Calculated properties

Q: What does WC give for InGaAl2AsP2Sb (Pm) (+2.25% shear strain between [001] and [010]) (remark: doubtful: the gap is so narrow that the bands may be inverted)?
A: The mean electron effective mass is 0.12 m_e.